At the r2SCAN+rVV10 level, VP(10-10) on a SrTe(100) substrate (remark: this method failed a lab check: work of separation) shows a W_sep of 0.452 J m⁻².

According to r²SCAN, CaPt on an a-ZrO2 substrate (remark: a learned potential made the glass) has a separated-electrode WF of 2.66 eV and a rigid work of separation of 2.25 J m⁻².

According to r2SCAN+rVV10, YPt2(110) on a WC(11-20) substrate has a W_sep of 3.77 J m⁻², a minimum interfacial distance of 2.02 angstrom and a contact potential difference V_CPD of -0.425 eV.

According to r2SCAN+rVV10 with HSE06 band edges, a BaZrO3(110)/PbF2(110) junction has a valence band step from PbF2 to BaZrO3 of 0.515 eV and a conduction band step from PbF2 to BaZrO3 of -0.234 eV.

At the r2SCAN+rVV10 with HSE06 band edges level, a CaTe(100)/MgO(100) junction shows a valence band step from MgO to CaTe of 2.18 eV and a conduction band step from MgO to CaTe of -2.49 eV.

According to r2SCAN+rVV10, Aea2 Si2CN4(100) on Fm-3m SrSe(100) has a W_sep of 0.964 J m⁻², a minimum interfacial distance of 2.37 angstrom and an interface dipole potential step ΔV of 1.87 eV.

At the HSE06+SOC level, In0.25Ga0.75N/In0.3125Al0.375Ga0.3125N on Mg0.3125Zn0.6875O(0001) shows a conduction band step from In0.25Ga0.75N to In0.3125Al0.375Ga0.3125N of 0.282 eV, a theoretical bandgap of In0.25Ga0.75N of 2.29 eV and a theoretical bandgap of In0.3125Al0.375Ga0.3125N of 2.69 eV.

According to r²SCAN, Mo3Ba on amorphous Al2O3 (remark: a learned potential made the glass) has a separated-electrode WF of 2.33 eV and a rigid work of separation of 1.95 J m⁻².